Simulation summary

Formula; Space group; Case; Method; Remark; Result
zinc oxide; P6₃mc, no. 186; positive charge carriers (holes); r2SCAN with spin–orbit coupling; The undoped crystal's own electrons and holes change the coefficient by 10 μV/K or more up to 10¹⁸ per cm³ at 900 K, and the second set's often at heavier doping and lower temperature too. Those values hang on the gap, and on giving electrons and holes the same relaxation time. r2SCAN usually makes a gap too narrow. HSE06 gives these bands a gap of 2.45 eV; "(S²σ/τ)_max at T = 300 K 14 ×10¹⁰ W/(m K² s); (S²σ/τ)_max at T = 600 K 35 ×10¹⁰ W/(m K² s); (S²σ/τ)_max at T = 900 K 55 ×10¹⁰ W/(m K² s)"
Ba₂ZnSb₂; Cmc2₁, no. 36; at 300 K; r2SCAN+rVV10; -; "median vg (heat carriers, highest-κ direction) 1.5 km/s; median heat-carrier lifetime in the most thermally conductive direction 8.9 ps"